| crystal | space group | functional | remark | hole effective mass (harmonic mean over directions) [mₑ] |
|---|---|---|---|---|
| ZnIn2SiO6 | R-3, rhombohedral | PBEsol | doubtful | 1.440 |